Mn3FePt6 in Cm by r²SCAN -> crystallographic density D<sub>x</sub> 15.70 g/cm³, atomization energy per atom 5.39 eV per atom, DOS(E<sub>F</sub>) 0.53 per eV per atom
MnGaAl<sub>2</sub>Sb<sub>3</sub>Se in R3m by HSE -> crystallographic density D<sub>x</sub> 4.52 g/cm³, energy above the convex hull of competing phases 44 meV per atom
Ba<sub>4</sub>PtSb<sub>2</sub> in I-42d by r2SCAN+rVV10 -> crystallographic density D<sub>x</sub> 6.20 g/cm³, atomization energy per atom 4.07 eV per atom
HfSnO<sub>4</sub> in Pmn2<sub>1</sub> by r²SCAN -> crystallographic density D<sub>x</sub> 8.10 g/cm³, energy above the convex hull of competing phases 22 meV per atom, atomization energy per atom 6.31 eV per atom
CaNd<sub>3</sub>Te<sub>4</sub> in Cmmm by r²SCAN -> crystallographic density D<sub>x</sub> 6.36 g/cm³, energy above the convex hull of competing phases 15 meV per atom, DOS(E<sub>F</sub>) 0.51 per eV per atom
MoPo<sub>2</sub> in P6<sub>3</sub>/mmc by r2SCAN+D4 -> crystallographic density D<sub>x</sub> 10.10 g/cm³, energy above the convex hull of competing phases 68 meV per atom
Ca<sub>3</sub>PdO<sub>4</sub> in Cmce by r2SCAN+rVV10 -> crystallographic density D<sub>x</sub> 4.63 g/cm³, atomization energy per atom 5.40 eV per atom
HfCuSn in P6<sub>3</sub>mc by r²SCAN -> crystallographic density D<sub>x</sub> 10.88 g/cm³, energy above the convex hull of competing phases -12 meV per atom, atomization energy per atom 4.80 eV per atom, DOS(E<sub>F</sub>) 0.33 per eV per atom
zinc-blende BAs by r²SCAN -> crystallographic density D<sub>x</sub> 5.20 g/cm³, energy above the convex hull of competing phases 19 meV per atom, atomization energy per atom 4.63 eV per atom [observed: density = 5.22 g/cm³]
Ba<sub>2</sub>TiO<sub>4</sub> in Fmm2 by r²SCAN -> crystallographic density D<sub>x</sub> 5.96 g/cm³, energy above the convex hull of competing phases 15 meV per atom, atomization energy per atom 6.15 eV per atom [observed: Ba2TiO4 (P21/c): density = 5.3 g/cm³ (pycnometric)]
Ti<sub>3</sub>BeB<sub>4</sub>C in Amm2 by r²SCAN -> crystallographic density D<sub>x</sub> 4.46 g/cm³, energy above the convex hull of competing phases 90 meV per atom, atomization energy per atom 6.45 eV per atom, DOS(E<sub>F</sub>) 0.12 per eV per atom
IrSn in P6/mmm by r²SCAN -> crystallographic density D<sub>x</sub> 13.04 g/cm³, energy above the convex hull of competing phases 78 meV per atom, atomization energy per atom 5.37 eV per atom, DOS(E<sub>F</sub>) 0.26 per eV per atom
Co<sub>3</sub>RuB<sub>5</sub> in I4<sub>1</sub>/amd by r²SCAN -> crystallographic density D<sub>x</sub> 7.71 g/cm³, energy above the convex hull of competing phases 158 meV per atom, atomization energy per atom 5.85 eV per atom, DOS(E<sub>F</sub>) 0.41 per eV per atom
Li<sub>2</sub>PtAl<sub>3</sub>O<sub>6</sub> in R-3m by GGA-PBEsol -> crystallographic density D<sub>x</sub> 6.07 g/cm³, DOS(E<sub>F</sub>) 0.05 per eV per atom
ordered Ge<sub>0.75</sub>Si<sub>0.25</sub>O<sub>2</sub> in Cmmm by r²SCAN -> crystallographic density D<sub>x</sub> 5.81 g/cm³, energy above the convex hull of competing phases 50 meV per atom, atomization energy per atom 5.32 eV per atom
Ca<sub>2</sub>ScPt<sub>7</sub>P<sub>3</sub> in I-4m2 by r²SCAN -> crystallographic density D<sub>x</sub> 11.87 g/cm³, energy above the convex hull of competing phases -61 meV per atom, atomization energy per atom 5.62 eV per atom, DOS(E<sub>F</sub>) 0.29 per eV per atom
brannerite-type CdV<sub>2</sub>O<sub>6</sub> by r2SCAN+D4 -> crystallographic density D<sub>x</sub> 4.86 g/cm³, energy above the convex hull of competing phases -18 meV per atom [observed: density = 4280 kg/m³, or 4.28 g/cm³]
YScTe<sub>2</sub>Se<sub>2</sub> in P2<sub>1</sub>/c by r²SCAN -> crystallographic density D<sub>x</sub> 5.40 g/cm³, atomization energy per atom 4.48 eV per atom
Ti<sub>3</sub>AsSe<sub>2</sub> in P-6m2 by r2SCAN+rVV10 -> crystallographic density D<sub>x</sub> 6.11 g/cm³, energy above the convex hull of competing phases 55 meV per atom, atomization energy per atom 5.04 eV per atom, DOS(E<sub>F</sub>) 0.71 per eV per atom
LaDyTi<sub>2</sub>O<sub>5</sub>S<sub>2</sub> in I4mm by r2SCANh -> crystallographic density D<sub>x</sub> 5.31 g/cm³
Hg<sub>5</sub>S<sub>4</sub>O<sub>14</sub> in P-1 by rev-vdW-DF2 -> crystallographic density D<sub>x</sub> 5.31 g/cm³, energy above the convex hull of competing phases 347 meV per atom
Sc<sub>3</sub>GaZr<sub>3</sub>O<sub>12</sub> in R3 by r²SCAN -> crystallographic density D<sub>x</sub> 5.17 g/cm³, energy above the convex hull of competing phases 17 meV per atom, atomization energy per atom 7.03 eV per atom
ZrFePo in F-43m by r²SCAN -> crystallographic density D<sub>x</sub> 9.92 g/cm³, energy above the convex hull of competing phases 405 meV per atom, atomization energy per atom 4.26 eV per atom
Sr<sub>2</sub>Bi<sub>2</sub>MgTi<sub>3</sub>O<sub>12</sub> in C2 by r²SCAN -> crystallographic density D<sub>x</sub> 6.42 g/cm³, atomization energy per atom 5.74 eV per atom